{"formula": "gas-phase ligand exchange between RhCl₃ and SiH₂Cl₂ to form RhHCl₂ and SiHCl₃", "xc": "ωB97M-V//ωB97X-D3(BJ)", "Eckart tunneling correction factor for the highest transition state on the singlet pathway at 100 °C": 1, "Eckart tunneling correction factor for the highest transition state on the singlet pathway at 200 °C": 1, "Eckart tunneling correction factor for the highest transition state on the singlet pathway at 300 °C": 1, "Eckart tunneling correction factor for the highest transition state on the singlet pathway at 400 °C": 1}
{"formula": "reaction of Sn(CH₃O)₃Cl with CH₃OH to form Sn(CH₃O)₄ and HCl in the gas phase", "xc": "ωB97M-V//ωB97X-D3(BJ)", "Eckart transmission coefficient for the highest-energy transition state at 100 °C": 1, "Eckart transmission coefficient for the highest-energy transition state at 200 °C": 1, "Eckart transmission coefficient for the highest-energy transition state at 300 °C": 1, "Eckart transmission coefficient for the highest-energy transition state at 400 °C": 1}
{"formula": "gas-phase ligand exchange between TaHBr₄ and SiH₄ to form TaH₂Br₃ and SiH₃Br", "xc": "ωB97M-V//ωB97X-D3(BJ)", "Eckart transmission coefficient for the highest-energy transition state at 100 °C": 1, "Eckart transmission coefficient for the highest-energy transition state at 200 °C": 1, "Eckart transmission coefficient for the highest-energy transition state at 300 °C": 1, "Eckart transmission coefficient for the highest-energy transition state at 400 °C": 1}
{"formula": "gas-phase ligand transfer Pt(CH₃)₂(1,5-cod) + GeH₄ → PtH(CH₃)(1,5-cod) + GeH₃CH₃", "case": "cod: 1,5-cyclooctadiene", "xc": "ωB97M-V//ωB97X-D3(BJ)", "Eckart transmission coefficient for the highest-energy transition state at 100 °C": 1.1, "Eckart transmission coefficient for the highest-energy transition state at 200 °C": 1, "Eckart transmission coefficient for the highest-energy transition state at 300 °C": 1, "Eckart transmission coefficient for the highest-energy transition state at 400 °C": 1}
{"formula": "reaction of SiBr₄ with (CH₃)₂NNH₂ to form SiBr₃NHN(CH₃)₂ and HBr in the gas phase", "xc": "ωB97M-V//ωB97X-D3(BJ)", "Eckart transmission coefficient for the highest-energy transition state at 100 °C": 1, "Eckart transmission coefficient for the highest-energy transition state at 200 °C": 1, "Eckart transmission coefficient for the highest-energy transition state at 300 °C": 1, "Eckart transmission coefficient for the highest-energy transition state at 400 °C": 1}
{"formula": "gas-phase protolysis TaHCp2Cl2 + HCl → TaCp2Cl3 + H2", "xc": "ωB97M-V//ωB97X-D3(BJ)", "Eckart transmission coefficient for the highest-energy transition state at 100 °C": 1.1, "Eckart transmission coefficient for the highest-energy transition state at 200 °C": 1, "Eckart transmission coefficient for the highest-energy transition state at 300 °C": 1, "Eckart transmission coefficient for the highest-energy transition state at 400 °C": 1}
{"formula": "reaction of RuF₅ with HCOOH to form Ru(HCOO)F₄ and HF in the gas phase", "xc": "ωB97M-V//ωB97X-D3(BJ)", "Eckart transmission coefficient for the highest-energy transition state at 100 °C": 1, "Eckart transmission coefficient for the highest-energy transition state at 200 °C": 1, "Eckart transmission coefficient for the highest-energy transition state at 300 °C": 1, "Eckart transmission coefficient for the highest-energy transition state at 400 °C": 1}
{"formula": "the gas-phase protolysis Ti(NH2)I3 + NH3 → Ti(NH2)2I2 + HI", "xc": "ωB97M-V//ωB97X-D3(BJ)", "Eckart transmission coefficient for the highest-energy transition state at 100 °C": 1.1, "Eckart transmission coefficient for the highest-energy transition state at 200 °C": 1.1, "Eckart transmission coefficient for the highest-energy transition state at 300 °C": 1.1, "Eckart transmission coefficient for the highest-energy transition state at 400 °C": 1}
{"formula": "gas-phase ligand exchange between SiH(OCH₃)₃ and SiH₄ to form SiH₂(OCH₃)₂ and SiH₃OCH₃", "xc": "ωB97M-V//ωB97X-D3(BJ)", "Eckart transmission coefficient for the highest-energy transition state at 100 °C": 1, "Eckart transmission coefficient for the highest-energy transition state at 200 °C": 1, "Eckart transmission coefficient for the highest-energy transition state at 300 °C": 1, "Eckart transmission coefficient for the highest-energy transition state at 400 °C": 1}
{"formula": "gas-phase ligand exchange between GeH₄ and Al(CH₃)₂Cl to form GeH₃Cl and AlH(CH₃)₂", "xc": "ωB97M-V//ωB97X-D3(BJ)", "Eckart transmission coefficient for the highest-energy transition state at 100 °C": 1, "Eckart transmission coefficient for the highest-energy transition state at 200 °C": 1, "Eckart transmission coefficient for the highest-energy transition state at 300 °C": 1, "Eckart transmission coefficient for the highest-energy transition state at 400 °C": 1}
{"formula": "formation of MoO(OH)Cl₂F from MoO₂Cl₂ and HF via gas-phase addition", "xc": "ωB97M-V//ωB97X-D3(BJ)", "Eckart transmission coefficient for the highest-energy transition state at 100 °C": 1.8, "Eckart transmission coefficient for the highest-energy transition state at 200 °C": 1.4, "Eckart transmission coefficient for the highest-energy transition state at 300 °C": 1.3, "Eckart transmission coefficient for the highest-energy transition state at 400 °C": 1.2}
{"formula": "gas-phase silylation Cu(dmap)2 + Si2H6 → Cu(SiH3)(dmap) + SiH3OCH(CH2N(CH3)2)(CH3)", "case": "dmap: 1-dimethylamino-2-propoxide", "xc": "ωB97M-V//ωB97X-D3(BJ)", "Eckart transmission coefficient for the highest-energy transition state at 100 °C": 1, "Eckart transmission coefficient for the highest-energy transition state at 200 °C": 1, "Eckart transmission coefficient for the highest-energy transition state at 300 °C": 1, "Eckart transmission coefficient for the highest-energy transition state at 400 °C": 1}
{"formula": "the gas-phase silylation Sc(Me-amd)Cp2 + Si2H6 → Sc(SiH3)Cp2 + SiH3N(C(CH3)(NCH3))(CH3)", "case": "Me-amd: N,N'-dimethylacetamidinate", "xc": "ωB97M-V//ωB97X-D3(BJ)", "Eckart transmission coefficient for the highest-energy transition state at 100 °C": 1, "Eckart transmission coefficient for the highest-energy transition state at 200 °C": 1, "Eckart transmission coefficient for the highest-energy transition state at 300 °C": 1, "Eckart transmission coefficient for the highest-energy transition state at 400 °C": 1}
{"formula": "the gas-phase oxidative addition Ir(hfac)(CO)2 + SiH2Cl2 → IrH(SiHCl2)(hfac)(CO)2", "case": "hfac: hexafluoroacetylacetonate", "xc": "ωB97M-V//ωB97X-D3(BJ)", "Eckart transmission coefficient for the highest-energy transition state at 100 °C": 1, "Eckart transmission coefficient for the highest-energy transition state at 200 °C": 1, "Eckart transmission coefficient for the highest-energy transition state at 300 °C": 1, "Eckart transmission coefficient for the highest-energy transition state at 400 °C": 1}
{"formula": "gas-phase protolysis SiH(N(CH3)2)3 + PH3 → CH3N(CH3)SiH(PH2)N(CH3)CH3 + HN(CH3)2", "xc": "ωB97M-V//ωB97X-D3(BJ)", "Eckart transmission coefficient for the highest-energy transition state at 100 °C": 1, "Eckart transmission coefficient for the highest-energy transition state at 200 °C": 1, "Eckart transmission coefficient for the highest-energy transition state at 300 °C": 1, "Eckart transmission coefficient for the highest-energy transition state at 400 °C": 1}
{"formula": "gas-phase protolytic ligand exchange between TaI₅ and (CH₃)₃CNH₂ forming Ta((CH₃)₃CNH)I4 and HI", "xc": "ωB97M-V//ωB97X-D3(BJ)", "Eckart transmission coefficient for the highest-energy transition state at 100 °C": 1.2, "Eckart transmission coefficient for the highest-energy transition state at 200 °C": 1.1, "Eckart transmission coefficient for the highest-energy transition state at 300 °C": 1.1, "Eckart transmission coefficient for the highest-energy transition state at 400 °C": 1.1}
{"formula": "the gas-phase abstraction Nb(CH3O)5 + O → Nb(CH3O)4(HCHO) + OH", "xc": "ωB97M-V//ωB97X-D3(BJ)", "Eckart transmission coefficient for the highest-energy transition state at 100 °C": 1, "Eckart transmission coefficient for the highest-energy transition state at 200 °C": 1, "Eckart transmission coefficient for the highest-energy transition state at 300 °C": 1, "Eckart transmission coefficient for the highest-energy transition state at 400 °C": 1}
{"formula": "the gas-phase protolysis V(N(CH3)2)4 + N2H4 → V(N(CH3)2)3(NH2NH) + HN(CH3)2", "xc": "ωB97M-V//ωB97X-D3(BJ)", "Eckart transmission coefficient for the highest-energy transition state at 100 °C": 2.3, "Eckart transmission coefficient for the highest-energy transition state at 200 °C": 1.7, "Eckart transmission coefficient for the highest-energy transition state at 300 °C": 1.4, "Eckart transmission coefficient for the highest-energy transition state at 400 °C": 1.3}
{"formula": "gas-phase ligand exchange between MoF₆ and In(CH₃)₃ to form Mo(CH₃)F₅ and In(CH₃)₂F", "xc": "ωB97M-V//ωB97X-D3(BJ) (ωB97X-V for some structures)", "Eckart transmission coefficient for the highest-energy transition state at 100 °C": 1, "Eckart transmission coefficient for the highest-energy transition state at 200 °C": 1, "Eckart transmission coefficient for the highest-energy transition state at 300 °C": 1, "Eckart transmission coefficient for the highest-energy transition state at 400 °C": 1}
{"formula": "CpRu(CO)2Et + GeH₄ → CpRu(CO)2H + GeH₃CH₂CH₃ exchange in the gas phase", "xc": "ωB97M-V//ωB97X-D3(BJ)", "Eckart transmission coefficient for the highest-energy transition state at 100 °C": 1, "Eckart transmission coefficient for the highest-energy transition state at 200 °C": 1, "Eckart transmission coefficient for the highest-energy transition state at 300 °C": 1, "Eckart transmission coefficient for the highest-energy transition state at 400 °C": 1}
{"formula": "the gas-phase abstraction Si(CH3)3(N(CH3)2) + NH2 → Si(CH3)3(N(CH2)(CH3)) + NH3", "xc": "ωB97M-V//ωB97X-D3(BJ)", "Eckart transmission coefficient for the highest-energy transition state at 100 °C": 1.9, "Eckart transmission coefficient for the highest-energy transition state at 200 °C": 1.5, "Eckart transmission coefficient for the highest-energy transition state at 300 °C": 1.3, "Eckart transmission coefficient for the highest-energy transition state at 400 °C": 1.2}
{"formula": "reaction of TaBr₅ with PH₃ to form Ta(PH₂)Br₄ and HBr in the gas phase", "xc": "ωB97M-V//ωB97X-D3(BJ)", "Eckart transmission coefficient for the highest-energy transition state at 100 °C": 1.1, "Eckart transmission coefficient for the highest-energy transition state at 200 °C": 1.1, "Eckart transmission coefficient for the highest-energy transition state at 300 °C": 1, "Eckart transmission coefficient for the highest-energy transition state at 400 °C": 1}
{"formula": "gas-phase ligand exchange between Si(CH₃)₄ and GeH₄ to form SiH(CH₃)₃ and GeH₃CH₃", "xc": "ωB97M-V//ωB97X-D3(BJ)", "Eckart transmission coefficient for the highest-energy transition state at 100 °C": 1.1, "Eckart transmission coefficient for the highest-energy transition state at 200 °C": 1.1, "Eckart transmission coefficient for the highest-energy transition state at 300 °C": 1.1, "Eckart transmission coefficient for the highest-energy transition state at 400 °C": 1}
{"formula": "gas-phase abstraction reaction of H atoms with Al(C₂H₅)₃ to give Al(CH₃CH)(C₂H₅)₂ and H₂", "xc": "ωB97M-V//ωB97X-D3(BJ)", "Eckart transmission coefficient for the highest-energy transition state at 100 °C": 3, "Eckart transmission coefficient for the highest-energy transition state at 200 °C": 2, "Eckart transmission coefficient for the highest-energy transition state at 300 °C": 1.6, "Eckart transmission coefficient for the highest-energy transition state at 400 °C": 1.4}
{"formula": "gas-phase abstraction MoH2(EtCp)2 + CH3 → MoH(EtCp)2 + CH4", "xc": "ωB97M-V//ωB97X-D3(BJ)", "Eckart transmission coefficient for the highest-energy transition state at 100 °C": 1, "Eckart transmission coefficient for the highest-energy transition state at 200 °C": 1, "Eckart transmission coefficient for the highest-energy transition state at 300 °C": 1, "Eckart transmission coefficient for the highest-energy transition state at 400 °C": 1}
{"formula": "gas-phase protolysis Si(CH3)3(N(CH3)2) + CH3SH → Si(CH3)2(N(CH3)2)(SCH3) + CH4", "xc": "ωB97M-V//ωB97X-D3(BJ)", "Eckart transmission coefficient for the highest-energy transition state at 100 °C": 1.7, "Eckart transmission coefficient for the highest-energy transition state at 200 °C": 1.4, "Eckart transmission coefficient for the highest-energy transition state at 300 °C": 1.2, "Eckart transmission coefficient for the highest-energy transition state at 400 °C": 1.2}
{"formula": "gas-phase abstraction Co(acac)2 + Cl → Co(CH₃C(O)CHC(CH₂)O)(acac) + HCl", "case": "acac: acetylacetonate", "xc": "ωB97M-V//ωB97X-D3(BJ)", "Eckart transmission coefficient for the highest-energy transition state at 100 °C": 1, "Eckart transmission coefficient for the highest-energy transition state at 200 °C": 1, "Eckart transmission coefficient for the highest-energy transition state at 300 °C": 1, "Eckart transmission coefficient for the highest-energy transition state at 400 °C": 1}
{"formula": "Rh(acac) + HF → RhH(acac)F (oxidative addition, gas phase)", "case": "acac: acetylacetonate", "xc": "ωB97M-V//ωB97X-D3(BJ)", "Eckart tunneling correction factor for the highest transition state on the singlet pathway at 100 °C": 1.8, "Eckart tunneling correction factor for the highest transition state on the singlet pathway at 200 °C": 1.5, "Eckart tunneling correction factor for the highest transition state on the singlet pathway at 300 °C": 1.3, "Eckart tunneling correction factor for the highest transition state on the singlet pathway at 400 °C": 1.2}
{"formula": "the gas-phase protolysis Ta(NH2)3Cl2 + NH3 → Ta(NH2)4Cl + HCl", "xc": "ωB97M-V//ωB97X-D3(BJ)", "Eckart transmission coefficient for the highest-energy transition state at 100 °C": 1, "Eckart transmission coefficient for the highest-energy transition state at 200 °C": 1, "Eckart transmission coefficient for the highest-energy transition state at 300 °C": 1, "Eckart transmission coefficient for the highest-energy transition state at 400 °C": 1}
{"formula": "gas-phase ligand exchange between WH(CH₃)₅ and SiH₄ to form WH₂(CH₃)₄ and SiH₃CH₃", "xc": "ωB97M-V//ωB97X-D3(BJ)", "Eckart transmission coefficient for the highest-energy transition state at 100 °C": 1, "Eckart transmission coefficient for the highest-energy transition state at 200 °C": 1, "Eckart transmission coefficient for the highest-energy transition state at 300 °C": 1, "Eckart transmission coefficient for the highest-energy transition state at 400 °C": 1}
{"formula": "formation of Mo(OH)BrCl₄ from MoOCl₄ and HBr via gas-phase addition", "xc": "ωB97M-V//ωB97X-D3(BJ)", "Eckart transmission coefficient for the highest-energy transition state at 100 °C": 3.2, "Eckart transmission coefficient for the highest-energy transition state at 200 °C": 2, "Eckart transmission coefficient for the highest-energy transition state at 300 °C": 1.6, "Eckart transmission coefficient for the highest-energy transition state at 400 °C": 1.4}
{"formula": "insertion SiF₄(g) + SiF₂(g) → SiF₃SiF₃(g)", "xc": "ωB97M-V//ωB97X-D3(BJ)", "Eckart transmission coefficient for the highest-energy transition state at 100 °C": 1, "Eckart transmission coefficient for the highest-energy transition state at 200 °C": 1, "Eckart transmission coefficient for the highest-energy transition state at 300 °C": 1, "Eckart transmission coefficient for the highest-energy transition state at 400 °C": 1}